Task: estimate the r²SCAN with spin–orbit coupling result for CB electrons in Zn<sub>2</sub>MgO<sub>3</sub> (P-3m1).
Answer: Seebeck coefficient at 600 K and a carrier concentration of 1e+18 cm⁻³ -417 μV K⁻¹, Seebeck coefficient at 600 K and a carrier concentration of 1e+19 cm⁻³ -226 μV K⁻¹ and Seebeck coefficient at 600 K and a carrier concentration of 1e+20 cm⁻³ -77 μV K⁻¹

Q: What does r²SCAN with spin–orbit coupling give for electrons in TeSeO4 (Cc)?
A: The Seebeck coefficient at 300 K and a carrier concentration of 1e+18 cm⁻³ is -598 μV K⁻¹, the Seebeck coefficient at 300 K and a carrier concentration of 1e+19 cm⁻³ is -400 μV K⁻¹, the Seebeck coefficient at 300 K and a carrier concentration of 1e+20 cm⁻³ is -206 μV K⁻¹ and the Seebeck coefficient at 300 K and a carrier concentration of 1e+21 cm⁻³ is -48 μV K⁻¹.

Task: estimate the DFT-r2SCAN result for PtCuBi<sub>2</sub>O<sub>6</sub> (P2<sub>1</sub>/c) (temp. 600 K).
Answer: cubic-to-harmonic force ratio in percent at classical thermal displacements 22, four-phonon share of heat-carrying phonon scattering in per cent 9 and coherence contribution to lattice thermal conductivity in percent 18

Task: estimate the r²SCAN with spin–orbit coupling result for CB electrons in SrSb<sub>2</sub> (P2<sub>1</sub>/m) (remark: The undoped crystal's own electrons and holes change the coefficient by 10 μV/K or more up to 10¹⁹ per cm³ at 300 K, up to 10²⁰ at 600 K and up to 10²⁰ at 900 K, and the second set's often at heavier doping and lower temperature too. Those values hang on the gap, and on giving electrons and holes the same relaxation time. r2SCAN usually makes a gap too narrow. HSE06 gives these bands a gap of 0.07 eV).
Answer: Seebeck coefficient at 300 K and a carrier concentration of 1e+18 cm⁻³ -29 μV K⁻¹, Seebeck coefficient at 300 K and a carrier concentration of 1e+19 cm⁻³ -173 μV K⁻¹, Seebeck coefficient at 300 K and a carrier concentration of 1e+20 cm⁻³ -171 μV K⁻¹ and Seebeck coefficient at 300 K and a carrier concentration of 1e+21 cm⁻³ -60 μV K⁻¹

Task: estimate the r²SCAN with spin–orbit coupling result for holes in Cu2MgGeTe4 (I-42m) (remark: The undoped crystal's own electrons and holes change the coefficient by 10 μV/K or more up to 10¹⁸ per cm³ at 300 K, up to 10¹⁹ at 600 K and up to 10²⁰ at 900 K, and the second set's often at heavier doping and lower temperature too. Those values hang on the gap, and on giving electrons and holes the same relaxation time. r2SCAN usually makes a gap too narrow. HSE06 gives these bands a gap of 0.71 eV).
Answer: maximum power factor divided by relaxation time at 300 K 5.0 ×10¹⁰ W/(m K² s), maximum power factor divided by relaxation time at 600 K 18 ×10¹⁰ W/(m K² s) and maximum power factor divided by relaxation time at 900 K 36 ×10¹⁰ W/(m K² s)

Q: What does r²SCAN with spin–orbit coupling give for electrons in RhIn3 (P42/mnm) (remark: The undoped crystal's own electrons and holes change the coefficient by 10 μV/K or more up to 10²¹ per cm³ at 300 K, up to 10²¹ at 600 K and up to 10²¹ at 900 K, and the second set's often at heavier doping and lower temperature too. Those values, of which some even have their sign reversed, hang on the overlap, and on giving electrons and holes the same relaxation time. HSE06 gives these bands no gap)?
A: The maximum power factor divided by relaxation time at 300 K is 0.065 ×10¹⁰ W/(m K² s), the maximum power factor divided by relaxation time at 600 K is 0.71 ×10¹⁰ W/(m K² s) and the maximum power factor divided by relaxation time at 900 K is 5.3 ×10¹⁰ W/(m K² s).

Q: What does DFT-HSE06 give for Ta<sub>2</sub>GaF<sub>11</sub> (Ibam)?
A: The electronic dielectric constant is 2.27, the index of refraction (n) is 1.51, the birefringence magnitude is 0.035, the sub-bandgap reflectance is 0.041 and the electronic contribution to the polarizability is 16.8 Å³ per formula unit.

Task: estimate the r²SCAN and r²SCAN+rVV10 result for Tl2SiS3 (P-1).
Answer: wavenumber of the highest-lying longitudinal polar phonon 590 1/cm